r²SCAN+U gives monoclinic nickel(III) oxide hydroxide (P21/m, #11) a net magnetic moment μ of 0.25 μB/atom.
r2SCAN gives BN (Imm2) a net magnetic moment μ of 0.00 μB/atom.
r²SCAN+D4 gives BiBO3 (R3m) a net magnetic moment μ of 0.00 μB/atom.
r2SCAN gives tetragonal Cu2LiS4Sn (I-42m, #121) a net magnetic moment μ of 0.00 μB/atom.
r2SCAN predicts that tetragonal Ga2Li3Ni (I41/amd, #141) has a net magnetic moment μ of 0.00 μB/atom.
r²SCAN+rVV10 gives tetragonal As2Be2NaPt4 (P4/mmm, #123) a net magnetic moment μ of 0.00 μB/atom.
r2SCAN predicts that NiRh (P-6m2) has a net magnetic moment μ of 0.90 μB/atom.
PBE predicts that trigonal Ga3Ir2LuSc2 (P3m1, #156) has a net magnetic moment μ of 0.00 μB/atom.
r²SCAN+U+rVV10 predicts that tetragonal HO2RaV (P4/mmm, #123) has a net magnetic moment μ of 0.00 μB/atom.
r²SCAN+D4 gives triclinic C3H6PN (P1, #1) a net magnetic moment μ of 0.00 μB/atom.
r2SCAN gives tetragonal CuNiPd2Te2 (P-4m2, #115) a net magnetic moment μ of 0.00 μB/atom.
r²SCAN+rVV10 predicts that monoclinic Bi2OSe2 (P21/c, #14) has a net magnetic moment μ of 0.00 μB/atom.
r2SCAN gives CaY3ON3 (P4/mmm) a net magnetic moment μ of 0.00 μB/atom.
r2SCAN predicts that triclinic AgF5Fe (P-1, #2) has a net magnetic moment μ of 0.00 μB/atom.
r²SCAN+rVV10 predicts that monoclinic Fe2KS4Tc (Cm, #8) (remark: the magnetic order is undecided) has a net magnetic moment μ of 0.00 μB/atom.
r²SCAN+rVV10 predicts that tetragonal BiIn2Nd (P4/mmm, #123) (remark: 4f moments left out) has a net magnetic moment μ of 0.00 μB/atom.
r2SCAN gives monoclinic Bi3F2KO4 (Cm, #8) a net magnetic moment μ of 0.00 μB/atom.
r2SCAN predicts that rhombohedral Ba6Cr5O16Si (R3, #146) (remark: the magnetic order is undecided) has a net magnetic moment μ of 0.00 μB/atom.
r2SCAN predicts that cubic BiPbPt (P213, #198) has a net magnetic moment μ of 0.00 μB/atom.
r2SCAN gives hexagonal Au7PPd2 (P-6m2, #187) a net magnetic moment μ of 0.00 μB/atom.
r2SCAN predicts that tetragonal MnSn (P4/mmm, #123) has a net magnetic moment μ of 0.00 μB/atom.
r²SCAN+rVV10 gives Lu4Bi3 (I-43d) a net magnetic moment μ of 0.39 μB/atom.
r2SCAN gives CsVI3 (P63/mmc) a net magnetic moment μ of 0.00 μB/atom.
r2SCAN gives ScCuPb (F-43m) a net magnetic moment μ of 0.00 μB/atom.
r2SCAN predicts that D022-Mn3Ga (I4/mmm) has a net magnetic moment μ of 0.50 μB/atom. As measured, it has a saturation moment per atom of 0.25 μB (tetragonal D0_22, approximate value).
PBE predicts that Gd2AuAl6Si4 (R-3m) has a net magnetic moment μ of 1.08 μB/atom.
r2SCAN gives orthorhombic Al5Au3La2 (Ibam, #72) a net magnetic moment μ of 0.00 μB/atom.
r2SCAN gives cubic CaNi4Y (F-43m, #216) (remark: the magnetic order is undecided) a net magnetic moment μ of 0.05 μB/atom.
r²SCAN+U gives triclinic Na2O10V5 (P1, #1) (remark: the magnetic order is undecided) a net magnetic moment μ of 0.41 μB/atom.
r2SCAN predicts that tetragonal AlB2V5 (I4/mcm, #140) has a net magnetic moment μ of 0.00 μB/atom.
r²SCAN+rVV10 gives K3WO3F3 (I4mm) a net magnetic moment μ of 0.00 μB/atom.
r2SCAN gives monoclinic Ir3MnOs (Cm, #8) a net magnetic moment μ of 0.00 μB/atom.